Calculated properties

compound & space group & system & theory & theoretical HOMO-LUMO energy gap ΔE$_{HL}$ [eV] \\
\hline
rhombohedral C$_5$PbSi$_4$ & #160 & - & revTPSS & 0.000 \\
rhombohedral ordered Sn$_{0.2}$Si$_{0.8}$ & #160 & Si-site Al (site 8 of 8), 1 in 32 & DFT (PBE) & 0.000 \\